First-principles data

According to r²SCAN, AgLa4SiN [Cmcm, no. 63] has an average Bader charge of La of 1.39 e, an average Bader charge of Ag of -1.74 e, an average Bader charge of Si of -1.99 e and an average Bader charge of N of -1.82 e. According to r²SCAN, Al2Ag7Ca3 [R-3m, no. 166] has an average Bader charge of Ca of 1.38 e, an average Bader charge of Ag of -0.84 e and an average Bader charge of Al of 0.88 e. At the r2SCAN+rVV10 level, CsBaCuBr4 [P21/m] shows an average Bader charge of Cs of 0.86 e, an average Bader charge of Ba of 1.55 e, an average Bader charge of Cu of 0.47 e and an average Bader charge of Br of -0.72 e. At the r²SCAN level, Pd2DyGe2 [I4/mmm, no. 139] shows an average Bader charge of Dy of 1.69 e, an average Bader charge of Pd of -0.61 e and an average Bader charge of Ge of -0.23 e. According to r²SCAN, Pt2NiMg [I4/mmm, no. 139] has an average Bader charge of Mg of 1.63 e, an average Bader charge of Ni of 0.27 e and an average Bader charge of Pt of -0.95 e. According to r2SCAN+rVV10, In4I4Br [C2/m, no. 12] has an average Bader charge of In of 0.71 e, an average Bader charge of I of -0.54 e and an average Bader charge of Br of -0.67 e. According to r²SCAN, ZnK2P4O12 [Cc, no. 9] has an average Bader charge of K of 0.90 e, an average Bader charge of Zn of 1.49 e, an average Bader charge of P of 3.87 e and an average Bader charge of O of -1.56 e. At the r²SCAN level, ScMgInGa [Pmmm] shows an average Bader charge of Sc of 1.34 e, an average Bader charge of Mg of 1.45 e, an average Bader charge of In of -1.37 e and an average Bader charge of Ga of -1.42 e. At the r2SCAN+rVV10 level, LiBaAuS2 [P2/c] shows an average Bader charge of Li of 0.90 e, an average Bader charge of Ba of 1.48 e, an average Bader charge of Au of -0.12 e and an average Bader charge of S of -1.13 e. According to r²SCAN, PtIn4Ga [I41/amd] has an average Bader charge of Pt of -1.30 e, an average Bader charge of In of 0.44 e and an average Bader charge of Ga of -0.47 e. At the r²SCAN level, YScZr2P4 [P2/m] shows an average Bader charge of Y of 1.76 e, an average Bader charge of Sc of 1.68 e, an average Bader charge of Zr of 1.82 e and an average Bader charge of P of -1.77 e. According to r2SCAN+rVV10, Bi2ZnLa6 [P-62m, no. 189] has an average Bader charge of La of 0.88 e, an average Bader charge of Zn of -1.72 e and an average Bader charge of Bi of -1.77 e. At the r2SCAN+rVV10 level, CsMgPdCl6 [C2] shows an average Bader charge of Cs of 0.90 e, an average Bader charge of Mg of 1.74 e, an average Bader charge of Pd of 0.97 e and an average Bader charge of Cl of -0.60 e. At the r2SCAN+rVV10 level, AgGdEuTe3 [P21/m, no. 11] shows an average Bader charge of Ag of 0.02 e, an average Bader charge of Eu of 1.43 e, an average Bader charge of Gd of 1.73 e and an average Bader charge of Te of -1.06 e. According to r2SCAN+rVV10, dithallium oxide [R-3m, no. 166] has an average Bader charge of Tl of 0.59 e and an average Bader charge of O of -1.18 e. According to r²SCAN, Tc2Eu2O7 [Fd-3m, no. 227] has an average Bader charge of Eu of 2.00 e, an average Bader charge of Tc of 2.21 e and an average Bader charge of O of -1.20 e. At the r²SCAN level, MnPF [P-1, no. 2] shows an average Bader charge of Mn of 1.34 e, an average Bader charge of P of -0.53 e and an average Bader charge of F of -0.82 e. According to r2SCAN+rVV10, CdFr2Te2 [Ibam, no. 72] has an average Bader charge of Fr of 0.76 e, an average Bader charge of Cd of 0.53 e and an average Bader charge of Te of -1.03 e. According to r2SCAN+rVV10, C13H13BrO3 [Cc, no. 9] has an average Bader charge of C of 0.21 e, an average Bader charge of H of 0.06 e, an average Bader charge of O of -1.17 e and an average Bader charge of Br of -0.10 e. According to r²SCAN, Zn4Rh5Ti [P4/mmm, no. 123] has an average Bader charge of Ti of 1.54 e, an average Bader charge of Rh of -0.66 e and an average Bader charge of Zn of 0.44 e. At the r²SCAN level, ZnCuPtMg3Y3 [P-6, no. 174] shows an average Bader charge of Y of 1.55 e, an average Bader charge of Mg of 1.28 e, an average Bader charge of Pt of -3.15 e, an average Bader charge of Cu of -3.05 e and an average Bader charge of Zn of -2.29 e. At the r2SCAN+rVV10 level, CdH2I2 [I4/mcm, no. 140] shows an average Bader charge of Cd of 0.84 e, an average Bader charge of H of -0.01 e and an average Bader charge of I of -0.41 e. According to r²SCAN, ZnMg4La [P-62m, no. 189] has an average Bader charge of La of 0.98 e, an average Bader charge of Mg of 0.46 e and an average Bader charge of Zn of -2.81 e. At the r²SCAN level, Mg5Pd6Zn [Immm] shows an average Bader charge of Mg of 1.59 e, an average Bader charge of Pd of -1.38 e and an average Bader charge of Zn of 0.32 e. At the r2SCAN+U level, Co2Sr5F16 [Ccce, no. 68] shows an average Bader charge of Sr of 1.74 e, an average Bader charge of Co of 2.00 e and an average Bader charge of F of -0.79 e. At the r2SCAN+rVV10 level, K2AgRhCl6 [P-3m1] shows an average Bader charge of K of 0.89 e, an average Bader charge of Ag of 0.61 e, an average Bader charge of Rh of 1.00 e and an average Bader charge of Cl of -0.56 e. According to r²SCAN, InCdRh2 [Fm-3m, no. 225] has an average Bader charge of Rh of -0.54 e, an average Bader charge of Cd of 0.40 e and an average Bader charge of In of 0.68 e. According to r²SCAN, Pd9V2Hf [P4/mmm, no. 123] has an average Bader charge of Hf of 1.85 e, an average Bader charge of V of 1.26 e and an average Bader charge of Pd of -0.49 e. According to r2SCAN+rVV10, LiKBr2 [Cmcm, no. 63] has an average Bader charge of K of 0.85 e, an average Bader charge of Li of 0.89 e and an average Bader charge of Br of -0.87 e. According to r²SCAN, Zr10In3Sb3 [P-62m] has an average Bader charge of Zr of 1.03 e, an average Bader charge of In of -1.63 e and an average Bader charge of Sb of -1.80 e. According to r2SCAN+rVV10, Mg2BaSb2 [P-3m1, no. 164] has an average Bader charge of Ba of 1.33 e, an average Bader charge of Mg of 1.55 e and an average Bader charge of Sb of -2.21 e. According to r²SCAN, Pt5PdSb2 [Pbam, no. 55] has an average Bader charge of Pd of -0.14 e, an average Bader charge of Pt of -0.36 e and an average Bader charge of Sb of 0.98 e.